transition-state theory on rev-vdW-DF2//r²SCAN+rVV10 predicts that GaCl3 adsorbed on a full inhibitor layer of (dimethylamino)trimethylsilane (bound by SiMe3(NMe2) + H* → SiC3H9* + C2H7N; 2.5 per nm²) on a-HfO2 with a surface OH coverage of 6.7 per nm² (in-plane cell area 1.19 nm², pressure of the gas 10 Pa) (remark: not checked against measurements; one patch of a glass that a learned potential made; with estimated vibrations) has a log10 of the equilibrium fractional coverage by the intact molecule, ignoring reactions (250 °C) of -0.1.